Computed values

Q: What does r2SCAN meta-GGA give for borosilicate glass with 4 B per 15 Si and one extra Ni atom (charge q = 0, average of all cells) (remark: the glass is a bond-switching model)?
A: The Bader charge on the nickel (Ni) atom before migration is 0.27 e, the net spin moment at the start of migration is 0.0 Bohr magnetons, the distance between Ni and the closest neighboring atom in the initial configuration for migration is 1.85 Å and the network deformation energy of the glass in the initial configuration of the diffusion hop is 0.95 eV.